Q: What does HSE06 give for As on the Hf site in monoclinic HfO₂ [P2₁/c, #14] (charge -2, spin 1/2, about C1 symmetry, nucleus: Hf with 7 O at 1.96 to 2.27 Å, 3.29 Å from the atom with the most spin) (remark: this charge is never the stable one; the isotropic part lacks core polarization)?
A: The ¹⁷⁷Hf principal hyperfine coupling constant (smallest in magnitude) is 4.34 MHz, the ¹⁷⁷Hf principal hyperfine coupling constant (middle by magnitude) is 4.46 MHz and the principal component of A(¹⁷⁷Hf) with the largest absolute value is 7.07 MHz.